Relaxed structures from a DFT study of a Si vacancy near the interface of Al2O3 on Si(001)

They can include metastable forms and reference structures, such as a clean host or a free molecule. Learned potentials proposed many of the starting structures, and made any amorphous part.

A periodic cell (Al54H4O93Si103, charge +1, net moment 1 μB), relaxed in r2SCAN:
254
Lattice="10.8885 0 0 0 10.8885 0 0.0498 0.3116 31.9149" pbc="T T T"
O 4.025 7.001 0.186
Si 8.407 2.625 0.377
O 1.755 4.754 0.366
Si 5.2 5.908 0.548
Si 5.987 10.437 0.487
Si 7.791 8.842 0.639
Si 10.734 0.495 0.666
Si 2.696 3.415 0.693
O 9.166 4.041 0.713
Si 2.857 7.989 0.793
Si 1.327 6.038 1.44
Si 6.976 1.399 1.821
Si 1.517 1.685 1.844
Si 6.883 7.04 1.825
Si 9.568 9.749 1.891
Si 10.026 4.745 1.975
Si 4.22 9.599 1.958
Si 4.313 4.316 2.054
Si 2.897 0.246 3.166
Si 5.692 2.854 3.214
Si 8.33 5.773 3.221
Si 0.098 8.414 3.227
Si 0.161 3.011 3.274
Si 2.788 5.588 3.317
Si 5.587 8.327 3.345
Si 8.29 0.206 3.352
Si 1.506 9.779 4.534
Si 4.245 1.568 4.587
Si 9.664 1.631 4.617
Si 7 4.304 4.552
Si 4.15 7.007 4.626
Si 9.66 7.08 4.643
Si 1.515 4.251 4.73
Si 6.942 9.701 4.686
Si 0.143 0.236 5.938
Si 5.565 5.631 5.921
Si 5.563 0.203 5.991
Si 2.888 2.885 6.018
Si 8.304 2.969 5.988
Si 0.123 5.669 5.993
Si 2.823 8.407 5.956
Si 8.308 8.39 6.053
Si 6.933 1.587 7.337
Si 4.235 4.29 7.327
Si 1.484 7.043 7.34
Si 6.91 6.985 7.335
Si 4.189 9.731 7.345
Si 9.683 9.781 7.339
Si 1.495 1.544 7.359
Si 9.655 4.311 7.362
Si 2.829 0.179 8.723
Si 8.306 0.228 8.701
Si 0.119 2.922 8.704
Si 5.567 2.945 8.7
Si 2.862 5.657 8.675
Si 8.278 5.652 8.714
Si 0.126 8.404 8.699
Si 5.553 8.361 8.695
Si 4.194 1.571 10.033
Si 1.486 4.298 10.033
Si 9.634 7.055 10.042
Si 6.936 9.732 10.038
Si 9.643 1.575 10.101
Si 6.925 4.287 10.076
Si 4.206 6.998 10.077
Si 1.464 9.727 10.107
Si 5.586 0.235 11.368
Si 2.816 2.906 11.389
Si 0.11 5.679 11.363
Si 5.602 5.663 11.447
Si 2.825 8.344 11.434
Si 8.273 8.381 11.439
Si 0.093 0.195 11.481
Si 8.245 2.918 11.454
Si 4.225 4.234 12.703
Si 9.605 4.358 12.712
Si 4.243 9.747 12.681
Si 6.889 1.54 12.844
Si 1.464 1.577 12.811
Si 1.439 6.987 12.792
Si 6.962 7.022 12.856
Si 9.579 9.738 12.856
Si 2.878 5.573 14.018
Si 2.906 0.157 14.071
Si 10.898 2.998 14.059
Si 5.58 8.471 14.108
Si 5.502 2.914 14.177
Si 8.327 5.629 14.233
Si 0.037 8.326 14.172
Si 8.204 0.199 14.282
Si 4.196 7.03 15.277
Si 1.494 4.245 15.368
Si 1.483 9.72 15.375
Si 9.545 1.715 15.525
Si 6.878 4.252 15.543
Si 4.142 1.531 15.572
Si 9.641 6.999 15.695
Si 6.818 9.729 15.721
Si 0.507 0.656 16.41
Si 2.191 2.337 16.577
Si 2.703 8.182 16.635
Si 5.734 5.958 16.655
Si 0.552 5.849 16.757
Si 7.991 2.774 17.047
Si 8.015 8.151 17.047
Si 5.629 0.469 17.085
O 1.612 7.052 17.189
O 6.888 6.96 17.318
O 7.002 1.423 17.514
H 0.199 0.392 17.85
H 4.94 5.409 17.771
O 3.599 8.775 17.831
O 2.162 2.399 18.247
O 0.437 5.076 18.202
O 8.548 8.796 18.428
O 8.306 3.379 18.491
O 5.227 0.404 18.727
Al 1.607 0.877 19.282
Al 1.057 3.654 19.256
O 1.457 10.057 19.323
Al 7.046 0.925 19.397
Al 3.73 8.295 19.479
O 8.807 0.646 19.624
O 2.499 4.703 19.598
O 5.434 7.642 19.625
Al 1.16 6.091 19.729
O 0.369 2.073 19.776
O 5.443 4.71 19.826
O 7.926 5.649 19.865
Al 6.262 6.181 20.035
O 2.246 7.508 20.034
Al 8.664 9.686 19.956
Al 7.622 3.807 20.138
O 10.685 7.255 20.099
O 6.588 2.314 20.323
O 6.92 10.216 20.338
Al 4.469 0.234 20.404
Al 0.843 8.811 20.396
O 2.917 1.063 20.485
Al 3.915 4.445 20.554
O 0.267 4.727 20.561
Al 9.834 1.619 20.685
Al 9.109 6.69 20.69
O 4.297 9.432 20.715
O 10.158 9.672 20.896
Al 6.039 8.757 20.968
O 8.072 8.156 21.097
O 9.069 3.173 21.172
O 4.141 3.057 21.614
O 6.124 6.614 21.802
O 5.216 0.752 21.945
Al 2.841 1.903 22.04
O 3.419 5.519 21.988
Al 5.852 2.512 22.059
O 6.925 4.072 22.063
Al 10.387 4.508 22.102
O 10.521 0.965 22.183
O 9.066 5.761 22.237
O 1.364 9.2 22.162
O 1.542 3.133 22.33
Al 10.653 10.046 22.612
O 6.239 9.158 22.746
Al 4.664 6.466 22.754
O 7.371 1.683 22.915
Al 2.174 4.669 22.934
Al 8.202 8.501 22.894
Al 6.666 10.952 22.948
Al 8.321 3.141 22.973
O 0.714 5.623 23.029
Al 7.221 5.601 23.086
O 9.974 8.297 23.243
O 2.122 0.922 23.307
O 3.987 7.962 23.274
Al 0.471 2.002 23.433
O 10.07 3.289 23.43
Al 2.396 8.691 23.438
O 8.35 10.243 23.414
O 5.255 2.702 23.957
O 5.478 5.576 24.012
Al 10.87 6.951 23.953
O 7.648 7.198 23.952
O 7.934 4.373 24.304
Al 4.94 9.176 24.293
O 2.98 4.113 24.38
O 10.837 10.67 24.387
O 5.675 10.815 24.506
O 1.442 7.755 24.617
Al 4.737 4.184 24.689
O 3.111 9.7 24.765
Al 1.904 0.405 25.043
Al 4.91 1.382 25.032
Al 9.166 10.562 24.983
O 0.933 2.143 25.24
O 10.299 6.032 25.409
O 3.291 1.516 25.639
Al 8.828 5.027 25.625
Al 7.335 7.715 25.59
O 5.669 8.312 25.695
Al 2.306 3.138 25.804
O 8.373 9.19 25.896
O 8.722 0.996 26.179
Al 2.041 8.464 26.187
O 7.667 6.147 26.373
O 5.717 1.865 26.534
O 4.483 4.209 26.472
O 1.978 4.919 26.533
O 1.399 10.176 26.495
Al 0.532 5.868 26.816
O 3.439 7.402 26.754
O 9.504 4.068 26.963
Al 7.195 1.181 27.054
Al 3.574 5.668 27.148
O 0.814 7.572 27.242
Al 5.086 8.05 27.448
Al 9.446 2.43 27.658
Al 4.615 2.731 27.669
O 2.645 2.785 27.706
Al 8.122 9.471 27.653
O 7.058 8.123 27.924
Al 0.386 10.591 27.856
O 5.397 6.316 28.112
Al 7.427 6.423 28.111
O 9.847 9.518 28.099
O 6.939 10.71 28.112
O 7.761 2.338 28.198
O 10.593 1.254 28.302
O 0.46 5.142 28.516
O 9.329 6.691 28.452
O 4.569 9.305 28.474
Al 10.573 7.912 28.593
Al 9.582 4.899 28.747
O 4.311 1.223 28.755
Al 1.84 4.084 28.795
Al 2.581 1.412 28.937
O 3.225 5.175 28.9
O 5.437 3.625 28.995
O 7.777 4.98 29.048
O 1.767 10.743 29.023
Al 5.351 10.663 29.136
O 9.782 3.265 29.4
Al 7.139 3.406 29.449
Al 4.899 5.258 29.482
O 1.537 2.616 29.859
O 0.444 8.4 30.011
Al 10.753 1.954 30.078
Al 1.295 9.781 30.477
O 5.722 10.909 30.815
O 0.342 0.343 31.026
O 5.592 5.599 31.001
O 7.453 3.011 31.065
H 8.268 8.788 31.163
H 3.38 3.274 31.337
O 2.467 9.421 31.633
O 9.802 1.991 31.796

A periodic cell (Al54H4O93Si103, charge +1, net moment 1 μB), relaxed in r2SCAN:
254
Lattice="10.8885 0 0 0 10.8885 0 0.0498 0.3116 31.9149" pbc="T T T"
O 3.958 7.058 0.123
Si 8.908 3.035 0.308
Si 5.062 5.915 0.543
Si 6.059 10.546 0.494
Si 10.707 0.442 0.624
Si 7.721 8.814 0.661
Si 2.204 3.364 0.794
Si 2.988 8.213 0.773
Si 10.867 4.3 1.212
O 0.163 5.944 1.251
O 8.175 2.475 1.636
Si 6.773 7.001 1.837
Si 1.474 1.471 1.938
Si 9.453 9.782 1.903
Si 6.863 1.47 1.96
Si 3.978 4.371 1.976
Si 1.286 6.98 1.979
Si 4.332 9.694 2.001
Si 0.106 2.95 3.227
Si 5.401 2.902 3.185
Si 8.144 5.687 3.23
Si 2.867 0.14 3.263
Si 10.877 8.431 3.253
Si 8.15 0.158 3.417
Si 2.717 5.721 3.398
Si 5.546 8.308 3.401
Si 6.799 4.278 4.547
Si 4.121 1.565 4.644
Si 9.545 1.643 4.6
Si 9.53 7.018 4.6
Si 1.404 9.749 4.606
Si 1.409 4.27 4.687
Si 4.107 7.037 4.724
Si 6.867 9.657 4.771
Si 0.044 0.258 5.942
Si 5.476 0.2 6.024
Si 2.766 2.908 6.029
Si 8.166 2.961 5.967
Si 5.478 5.625 5.993
Si 0.011 5.651 5.979
Si 2.729 8.399 6.026
Si 8.237 8.325 6.082
Si 9.537 4.299 7.348
Si 9.608 9.76 7.34
Si 1.389 1.556 7.373
Si 6.85 1.574 7.36
Si 4.128 4.279 7.361
Si 1.384 7.006 7.359
Si 6.836 6.967 7.387
Si 4.098 9.738 7.383
Si 2.738 0.194 8.741
Si 8.229 0.206 8.708
Si 5.482 2.933 8.717
Si 10.898 2.921 8.709
Si 2.764 5.641 8.708
Si 8.204 5.635 8.745
Si 0.049 8.394 8.711
Si 5.47 8.357 8.721
Si 4.116 1.565 10.053
Si 9.562 1.557 10.112
Si 1.388 4.282 10.052
Si 6.848 4.271 10.095
Si 4.125 6.986 10.094
Si 9.563 7.045 10.06
Si 1.39 9.719 10.117
Si 6.862 9.722 10.057
Si 5.515 0.228 11.383
Si 2.737 2.898 11.402
Si 0.036 5.673 11.385
Si 2.754 8.339 11.447
Si 0.023 0.184 11.492
Si 8.172 2.901 11.468
Si 5.531 5.655 11.459
Si 8.205 8.371 11.454
Si 4.157 4.222 12.71
Si 9.536 4.343 12.724
Si 4.179 9.734 12.692
Si 1.403 1.561 12.824
Si 1.375 6.979 12.806
Si 6.825 1.526 12.859
Si 6.899 7.01 12.868
Si 9.518 9.725 12.869
Si 2.822 5.567 14.024
Si 2.849 0.141 14.084
Si 10.843 2.989 14.065
Si 5.523 8.463 14.117
Si 5.441 2.905 14.183
Si 8.266 5.616 14.247
Si 10.869 8.318 14.19
Si 8.15 0.187 14.293
Si 4.144 7.02 15.282
Si 1.446 4.232 15.371
Si 1.429 9.709 15.396
Si 9.501 1.702 15.528
Si 4.102 1.509 15.577
Si 6.818 4.239 15.552
Si 9.594 6.978 15.709
Si 6.774 9.709 15.729
Si 0.46 0.651 16.427
Si 2.158 2.324 16.573
Si 2.662 8.173 16.647
Si 5.68 5.948 16.663
Si 0.517 5.835 16.768
Si 7.956 2.768 17.04
Si 5.605 0.455 17.09
Si 7.972 8.13 17.055
O 1.572 7.042 17.214
O 6.845 6.937 17.337
O 6.978 1.412 17.513
H 4.87 5.413 17.775
O 3.584 8.764 17.826
H 0.157 0.396 17.869
O 2.169 2.388 18.243
O 0.429 5.054 18.21
O 8.518 8.785 18.43
O 8.286 3.376 18.479
O 5.226 0.382 18.736
Al 1.619 0.873 19.282
Al 1.08 3.647 19.254
O 1.473 10.053 19.314
Al 7.049 0.916 19.392
Al 3.74 8.297 19.475
O 8.812 0.64 19.613
O 2.531 4.7 19.57
O 5.444 7.65 19.61
Al 1.184 6.087 19.713
O 0.382 2.071 19.774
O 5.482 4.705 19.814
O 7.95 5.652 19.85
Al 6.288 6.191 19.996
O 2.264 7.503 20.036
Al 8.672 9.682 19.953
Al 7.617 3.81 20.127
O 10.705 7.25 20.081
O 6.594 2.306 20.319
Al 4.48 0.223 20.411
Al 0.858 8.806 20.386
O 6.929 10.218 20.358
O 2.933 1.06 20.479
Al 3.945 4.44 20.532
O 0.316 4.722 20.57
Al 9.839 1.619 20.671
Al 9.132 6.689 20.674
O 4.306 9.422 20.726
O 10.173 9.668 20.886
Al 6.05 8.743 20.972
O 8.099 8.156 21.09
O 9.083 3.177 21.153
O 4.164 3.058 21.606
O 6.151 6.627 21.773
O 5.221 0.752 21.953
Al 2.871 1.896 22.034
O 6.945 4.076 22.047
O 3.45 5.516 21.966
Al 5.873 2.511 22.052
Al 10.421 4.508 22.1
O 10.536 0.964 22.163
O 9.098 5.762 22.223
O 1.385 9.198 22.15
O 1.577 3.124 22.339
Al 10.677 10.052 22.601
Al 4.695 6.462 22.729
O 6.261 9.156 22.744
O 7.401 1.679 22.889
Al 8.345 3.142 22.949
Al 2.216 4.662 22.925
Al 8.242 8.505 22.88
Al 6.693 10.949 22.926
O 0.753 5.615 23.027
Al 7.255 5.608 23.063
O 10.01 8.299 23.237
O 2.136 0.895 23.277
O 4.023 7.956 23.259
Al 0.492 1.986 23.422
O 10.094 3.28 23.417
Al 2.435 8.688 23.411
O 8.375 10.243 23.404
Al 10.912 6.953 23.937
O 7.683 7.205 23.932
O 5.316 2.711 23.951
O 5.521 5.588 23.988
O 7.966 4.38 24.279
Al 4.983 9.174 24.277
O 3.046 4.119 24.369
O 10.845 10.697 24.372
O 5.726 10.813 24.5
O 1.488 7.749 24.597
Al 4.805 4.194 24.683
O 3.154 9.688 24.748
Al 1.958 0.404 25.015
Al 4.985 1.387 25.026
Al 9.181 10.585 24.975
O 0.988 2.142 25.221
O 10.354 6.023 25.395
O 3.351 1.498 25.579
Al 8.871 5.026 25.596
Al 7.378 7.729 25.568
O 5.713 8.32 25.688
Al 2.378 3.117 25.766
O 8.414 9.204 25.894
O 8.745 1.019 26.193
Al 2.106 8.474 26.155
O 7.721 6.162 26.342
O 5.781 1.875 26.536
O 4.585 4.224 26.468
O 2.058 4.906 26.53
O 1.443 10.179 26.454
O 3.496 7.407 26.74
Al 0.621 5.89 26.773
O 9.507 4.04 26.925
Al 7.234 1.18 27.103
Al 3.664 5.675 27.138
O 0.881 7.586 27.216
Al 5.139 8.058 27.447
Al 9.471 2.411 27.634
O 2.747 2.764 27.636
Al 4.71 2.755 27.685
Al 8.177 9.459 27.657
Al 0.425 10.577 27.813
O 7.1 8.12 27.918
O 5.435 6.312 28.102
Al 7.489 6.428 28.078
O 9.904 9.495 28.102
O 6.99 10.689 28.129
O 10.619 1.229 28.257
O 7.81 2.302 28.286
O 9.39 6.695 28.421
O 0.515 5.143 28.453
O 4.621 9.301 28.49
Al 10.65 7.895 28.587
O 4.382 1.221 28.734
Al 1.895 4.061 28.68
Al 9.64 4.893 28.672
Al 2.65 1.382 28.859
O 3.284 5.139 28.871
O 7.837 4.984 28.985
O 1.806 10.733 28.97
O 5.526 3.614 29.051
Al 5.403 10.659 29.152
O 9.877 3.27 29.345
Al 7.247 3.438 29.52
Al 4.945 5.251 29.476
O 1.597 2.575 29.74
Al 10.828 1.925 30.013
O 0.556 8.358 29.998
Al 1.357 9.781 30.434
O 5.77 10.976 30.82
O 5.547 5.606 31.022
O 0.327 11.172 30.982
O 7.769 3.385 31.15
H 8.202 8.755 31.187
H 2.826 3.558 31.344
O 2.593 9.586 31.56
O 9.961 2.055 31.715

A periodic cell (Al54H4O93Si103), relaxed in r2SCAN:
254
Lattice="10.8885 0 0 0 10.8885 0 0.0498 0.3116 31.9149" pbc="T T T"
O 3.966 7.039 0.149
Si 8.813 3.047 0.346
Si 2.764 3.203 0.476
Si 6.002 10.473 0.472
Si 5.115 5.93 0.558
Si 7.746 8.834 0.638
Si 10.744 0.549 0.653
Si 2.892 8.116 0.75
O 8.112 2.348 1.615
Si 10.024 4.734 1.745
Si 1.51 1.683 1.848
Si 6.81 7.039 1.829
Si 1.131 6.744 1.859
Si 9.486 9.806 1.873
Si 6.799 1.367 1.974
Si 4.101 4.35 1.979
Si 4.243 9.659 1.972
Si 8.277 5.673 3.097
Si 2.828 0.22 3.184
Si 5.453 2.875 3.216
Si 0.071 3.02 3.186
Si 10.89 8.359 3.17
Si 2.668 5.639 3.31
Si 8.153 0.113 3.418
Si 5.519 8.302 3.363
Si 6.903 4.268 4.488
Si 1.412 9.729 4.509
Si 4.121 1.547 4.63
Si 9.573 1.617 4.56
Si 4.08 6.981 4.637
Si 9.531 7.031 4.585
Si 1.398 4.251 4.682
Si 6.844 9.627 4.758
Si 0.056 0.214 5.887
Si 8.214 2.943 5.941
Si 5.509 5.6 5.902
Si 2.741 8.383 5.948
Si 5.476 0.184 6.006
Si 2.763 2.883 6.008
Si 0.018 5.656 5.959
Si 8.224 8.305 6.062
Si 1.389 1.518 7.339
Si 6.865 1.566 7.325
Si 4.157 4.264 7.302
Si 9.56 4.287 7.331
Si 1.399 7.011 7.32
Si 4.099 9.707 7.345
Si 9.609 9.743 7.304
Si 6.826 6.937 7.353
Si 2.742 0.164 8.709
Si 8.238 0.193 8.676
Si 0.025 2.898 8.683
Si 5.492 2.92 8.682
Si 2.789 5.632 8.655
Si 8.204 5.613 8.716
Si 5.473 8.334 8.691
Si 0.055 8.381 8.68
Si 4.125 1.543 10.017
Si 1.413 4.267 10.01
Si 9.569 7.026 10.028
Si 6.871 9.703 10.024
Si 9.57 1.541 10.088
Si 6.852 4.252 10.072
Si 4.132 6.968 10.069
Si 1.392 9.701 10.095
Si 0.05 5.652 11.349
Si 5.523 0.209 11.354
Si 2.752 2.881 11.372
Si 8.178 2.884 11.446
Si 5.537 5.638 11.44
Si 2.759 8.319 11.424
Si 8.215 8.355 11.428
Si 0.029 0.169 11.472
Si 4.166 4.202 12.693
Si 9.548 4.326 12.699
Si 4.187 9.716 12.669
Si 1.411 1.549 12.799
Si 6.83 1.507 12.838
Si 1.381 6.958 12.782
Si 6.909 6.995 12.847
Si 9.525 9.708 12.851
Si 10.85 2.972 14.048
Si 2.826 5.545 14.007
Si 5.533 8.448 14.1
Si 2.859 11.019 14.06
Si 5.452 2.887 14.171
Si 8.279 5.6 14.226
Si 10.88 8.3 14.171
Si 8.153 0.171 14.276
Si 4.156 6.996 15.261
Si 1.448 4.214 15.361
Si 1.445 9.696 15.372
Si 9.504 1.686 15.515
Si 6.835 4.22 15.54
Si 4.106 1.495 15.567
Si 9.603 6.963 15.692
Si 6.775 9.702 15.719
Si 0.463 0.628 16.41
Si 2.158 2.305 16.568
Si 2.681 8.158 16.625
Si 5.692 5.927 16.651
Si 0.526 5.822 16.761
Si 7.965 2.751 17.046
Si 7.979 8.12 17.035
Si 5.604 0.45 17.095
O 1.579 7.036 17.166
O 6.854 6.927 17.3
O 6.977 1.405 17.511
H 0.151 0.355 17.844
H 4.894 5.387 17.769
O 3.609 8.729 17.806
O 2.173 2.371 18.233
O 0.449 5.047 18.204
O 8.525 8.772 18.405
O 8.303 3.362 18.48
O 5.214 0.387 18.735
Al 1.622 0.855 19.282
Al 1.064 3.629 19.259
O 1.498 10.032 19.28
Al 7.039 0.903 19.41
Al 3.752 8.269 19.464
O 8.799 0.623 19.604
O 2.509 4.667 19.609
O 5.453 7.618 19.617
O 0.366 2.048 19.735
Al 1.176 6.055 19.75
O 5.438 4.702 19.839
O 7.944 5.621 19.872
Al 8.664 9.652 19.943
Al 6.281 6.159 20.05
O 2.267 7.476 20.004
O 10.705 7.219 20.093
Al 7.656 3.784 20.156
O 6.601 2.306 20.329
O 6.923 10.183 20.328
Al 4.466 0.214 20.422
Al 0.866 8.786 20.359
O 2.921 1.055 20.486
Al 3.921 4.424 20.581
O 0.273 4.693 20.565
Al 9.835 1.598 20.657
Al 9.139 6.647 20.712
O 4.304 9.407 20.706
O 10.185 9.644 20.826
Al 6.048 8.722 20.977
O 8.097 8.123 21.091
O 9.09 3.146 21.171
O 4.155 3.03 21.633
O 6.149 6.611 21.804
O 5.244 0.734 21.941
Al 2.832 1.897 22.044
O 3.434 5.488 22.014
O 10.554 0.931 22.111
Al 5.873 2.507 22.086
O 6.961 4.063 22.084
Al 10.444 4.452 22.136
O 1.387 9.179 22.112
O 9.102 5.715 22.254
O 1.545 3.118 22.362
Al 10.66 10.018 22.553
O 6.255 9.138 22.743
Al 4.689 6.444 22.758
O 7.399 1.667 22.905
Al 8.227 8.46 22.898
Al 6.702 10.931 22.921
Al 8.346 3.124 22.998
Al 2.208 4.631 22.996
O 0.748 5.591 23.044
Al 7.249 5.587 23.123
O 4.017 7.947 23.238
O 10.01 8.275 23.187
O 2.121 0.867 23.261
O 8.394 10.224 23.291
O 10.091 3.211 23.447
Al 2.44 8.7 23.39
Al 0.462 1.874 23.467
Al 10.915 6.955 23.937
O 5.342 2.74 23.975
O 5.522 5.567 24.005
O 7.679 7.181 23.992
Al 4.978 9.176 24.271
O 10.831 10.711 24.299
O 3.035 4.078 24.426
O 7.986 4.358 24.353
O 5.758 10.81 24.502
O 1.49 7.772 24.57
Al 4.787 4.204 24.744
O 3.183 9.71 24.69
Al 9.166 10.579 24.877
Al 2.053 0.371 25.008
Al 5.04 1.398 25.044
O 0.991 2.053 25.261
O 10.295 6.108 25.371
O 3.393 1.471 25.517
Al 8.862 5.117 25.636
Al 7.368 7.742 25.655
O 5.667 8.285 25.668
Al 2.329 3.076 25.845
O 8.455 9.197 25.779
O 8.684 0.935 26.06
Al 2.031 8.395 26.181
O 7.699 6.153 26.437
O 1.465 10.15 26.442
O 5.813 1.973 26.545
O 4.554 4.365 26.517
O 1.849 4.869 26.476
O 3.445 7.35 26.802
Al 0.409 5.75 26.888
Al 7.331 1.344 27.065
O 9.799 4.358 27.05
Al 3.344 5.586 27.131
O 0.802 7.51 27.181
Al 5.106 8.055 27.428
Al 8.222 9.643 27.508
O 2.864 2.736 27.568
Al 4.705 2.836 27.688
O 7.198 8.256 27.742
Al 9.656 2.755 27.829
Al 0.463 10.744 27.758
O 9.946 9.648 27.998
O 7.939 2.568 28.148
O 7.069 10.864 28.129
Al 7.506 6.567 28.168
O 10.645 1.395 28.283
O 5.622 6.504 28.299
O 4.671 9.391 28.392
O 9.375 6.867 28.525
Al 10.656 8.045 28.52
O 4.458 1.315 28.808
O 0.586 5.382 28.819
Al 2.715 1.543 28.857
O 3.304 5.223 28.919
O 5.583 3.725 29.002
Al 9.713 5.155 29
O 1.824 10.894 28.958
Al 5.452 10.734 29.094
O 7.917 5.134 29.153
O 9.963 3.44 29.493
Al 7.267 3.555 29.495
Al 4.992 5.353 29.463
Al 1.859 4.505 29.711
O 1.675 2.655 29.824
O 0.56 8.515 29.924
Al 10.916 2.021 30.075
Al 1.378 9.907 30.396
O 5.777 10.908 30.8
O 0.344 0.388 31.005
O 7.739 3.3 31.123
O 5.566 5.579 31.057
H 8.207 8.757 31.164
O 2.042 4.619 31.448
H 3.733 2.651 31.576
O 2.526 9.54 31.581
O 10.037 2.212 31.775
